RbKAu₂ (Amm2) by LDA (remark: doubtful: it includes the strain energy of another functional's geometry) => formation energy per atom -0.15 eV atom⁻¹
YWN3 (Cmcm) by r²SCAN => formation energy per atom -1.20 eV atom⁻¹
ScGe2BiTe5 (R3m) by MS-PBEl (remark: doubtful: it includes the strain energy of another functional's geometry) => formation energy per atom -0.41 eV atom⁻¹
Ti₂Pt₂InSb (I4̄2d) by HSE06 => formation energy per atom -0.94 eV atom⁻¹
Fe₄Pt₅ (I4/mmm) by PBEsol => formation energy per atom -0.13 eV atom⁻¹
Sc₅SiSe₃S (Cm) by PBEsol => formation energy per atom -1.60 eV atom⁻¹
Sn₃SiO₈ (Immm) by PBEsol => formation energy per atom -1.95 eV atom⁻¹
CoNiCu₄ (P3m1) by PBEsol => formation energy per atom 0.03 eV atom⁻¹
K₃ScH₆ (C2/m) by PBEsol => formation energy per atom -0.28 eV atom⁻¹
Y4AgIn (P4/mmm) by LDA (remark: doubtful: it includes the strain energy of another functional's geometry) => formation energy per atom -0.25 eV atom⁻¹
Ba₂Pb₂Ta₃NbO₁₂ (I4mm) by PBEsol => formation energy per atom -2.57 eV atom⁻¹
Pb₂Sn₂S₃Te (Amm2) by r2SCAN+rVV10+SOC => formation energy per atom -0.50 eV atom⁻¹